r2SCAN+rVV10 with HSE06 band edges predicts that O substituting for Se in 2H-molybdenum diselenide (space group P6₃/mmc) (in the growth that favours it most) (remark: The perfect crystal gains by a distortion that a defect or a carrier set off in another calculation, so it is probably unstable at 0 K, and these numbers are for the undistorted form) has a formation energy E_f of the defect with charge 0 for a Fermi level at the top of the valence band of 0.65 eV.
r2SCAN with HSE06 band edges gives Y on Al's site in YAG (Y3Al5O12) (space group Ia-3d) (site 16a at 0 0 0, in the growth that favours it most) a defect formation energy with EF halfway between the VBM and CBM of 1.11 eV.
r2SCAN+U gives Ba₂F₆V (space group P2₁/c) an average volume per atom of 17.1 Å³ per atom.
HSE06 predicts that interstitial H in CdInPSe (space group R3m) has a (+/0) charge transition level above the VBM of 1.35 eV and a (+/0) charge transition level below the CBM of 0.01 eV.
r²SCAN predicts that La substituting for Hf complexed with La substituting for Hf in ferroelectric orthorhombic hafnium oxide has a binding energy of the complex for La_Hf× + La_Hf× -> (La_Hf-La_Hf)× (positive = bound) of 0.01 eV and a binding energy of the complex for La_Hf′ + La_Hf′ -> (La_Hf-La_Hf)′′ (positive = bound) of -0.10 eV.
r2SCAN with HSE06 band edges gives Si substituting for N in beta-strontium cyanamide (remark: further charges may be stable) a (3+/+) charge transition level above the VBM of 1.51 eV, a (3+/+) charge transition level below the CBM of 2.88 eV, a (+/0) charge transition level above the VBM of 1.78 eV, a (+/0) charge transition level below the CBM of 2.60 eV, a (0/−) charge transition level above the VBM of 2.55 eV and a (0/−) charge transition level below the CBM of 1.83 eV.
HSE06 gives Br₄NpTl (space group C2/c) a computed energy band gap of an isolated layer of 3.16 eV.
r²SCAN predicts that the (100) B20 RhSn surface (RhSn-terminated, with Sn beneath) has a displacement of surface tin atoms away from the middle of the slab of 0.00 Å and a displacement of surface rhodium atoms away from the middle of the slab of -0.27 Å.
r2SCAN with HSE06 band edges predicts that F substituting for O in SiP₂O₇ (silicon pyrophosphate) (space group P6₃/m) (site 12i at 0.06 0.33 0.09, in the growth that favours it most) has a formation energy E_f of the defect with charge +1 for a Fermi level at the top of the valence band of -2.59 eV, a formation energy E_f of the defect with charge 0 for a Fermi level at the top of the valence band of 2.16 eV and a formation energy E_f of the defect with charge -1 for a Fermi level at the top of the valence band of 6.26 eV.
HSE06 gives Ga on Al's site next to Ti on Al's site in α-Al2O3 (space group R-3c) a binding energy of the complex for Fermi level at the valence band maximum (positive = bound) of -0.12 eV, a binding energy of the complex for Fermi level in the middle of the gap (positive = bound) of 0.05 eV and a binding energy of the complex for neutral pair from neutral constituents (positive = bound) of 0.04 eV.
r2SCAN+rVV10 with HSE06 band edges gives a vacancy on the Se sublattice in Li₂Se₃Sn (space group Cc) (site 4a at 0.12 0.1 0.37) (remark: further charges may be stable) a number of singly occupied orbitals in the +2 charge state of 0.00, a number of singly occupied orbitals in the +1 charge state of 1 and a number of singly occupied orbitals in the 0 charge state of 0.00.
r2SCAN with HSE06 band edges predicts that F substituting for O in Sn(SeO₃)₂ (tin(IV) selenite) (space group P2₁/c) (site 4e at 0.28 0.16 0.2, in the growth that favours it most) has a defect formation energy with EF halfway between the VBM and CBM of 0.89 eV.
DD-RSH-CAM gives a vacancy on the H sublattice in Li(NH₃)BH₄ (lithium borohydride monoammoniate) (space group Pnma) (site 4c at 0.26 0.25 0.95) a (+/0) charge transition level above the VBM of 6.57 eV, a (+/0) charge transition level below the CBM of 3.58 eV, a (0/−) charge transition level above the VBM of 7.63 eV and a (0/−) charge transition level below the CBM of 2.52 eV.
r²SCAN predicts that the (011) surface of CaAlF5 (space group P21/c) (ending in half a plane of F over F) has a displacement of surface fluorine atoms away from the middle of the slab of -0.59 Å.
r²SCAN predicts that As on Si's site next to interstitial F in 4H-SiC (space group P63mc) has a binding energy of the complex for As_Si• + Fᵢ• -> (As_Si-Fᵢ)•• (positive = bound) of -0.34 eV and a binding energy of the complex for As_Si• + Fᵢ′ -> (As_Si-Fᵢ)× (positive = bound) of 0.52 eV.
r2SCAN+rVV10 gives the (010) ordered InAs₀.₂₅P₀.₇₅ surface (space group Amm2) (In₂AsP-terminated, with In₂P₂ beneath, from the bulk band edges) an E_vac − E_VBM of 5.29 eV.
r2SCAN+rVV10 gives GdPS₂Se₂ (space group P-1) an out-of-plane distance between a layer's outermost nuclei of 5.30 Å, an interlayer d-spacing of the bulk of 6.87 Å and a shortest interlayer contact of 3.63 Å.
r2SCAN with HSE06 band edges predicts that In on Zn's site in La3ZnAlS7 (space group P63) (remark: further charges may be stable) has a (+/0) charge transition level above the VBM of 2.23 eV, a (+/0) charge transition level below the CBM of 1.08 eV, a (0/−) charge transition level above the VBM of 2.32 eV and a (0/−) charge transition level below the CBM of 0.99 eV.
r2SCAN+rVV10 gives PdPtTe₄ (space group P2/m) a computed band gap of 0.00 eV.
r²SCAN predicts that a neutral vacancy on the Sb sublattice in Al₃Ca₃O₁₄SbSi₂ (space group P321) (Sb-rich) has an unrelaxed formation energy E_f of 14.40 eV and a change in net magnetic moment of 1 Bohr magnetons.
r2SCAN+rVV10 predicts that Ba₂Bi₂Se₅ (space group P-3m1) has a computed energy band gap of an isolated layer of 1.43 eV, a computed monolayer direct band gap of 1.75 eV and a computed Eg (monolayer, with SOC) of 0.90 eV.
r²SCAN gives the (0001) BaLaPd₄Sn₂ surface (space group P-6m2) (terminated by a half layer of Ba, with Pd beneath) a displacement of surface barium atoms away from the middle of the slab of -0.47 Å.
r2SCAN+rVV10 with HSE06 band edges predicts that interstitial Ti in Pb2Ti3O8 (space group C2/m) (remark: further charges may be stable) has a number of singly occupied orbitals in the +4 charge state of 0.00 and a number of singly occupied orbitals in the +3 charge state of 1.
r²SCAN gives the (101) FeGa₈Y₂ surface (space group P4/mmm) (terminated by a half layer of Ga, with Ga and Y beneath) a surface energy per unit area of 1.18 J/m2.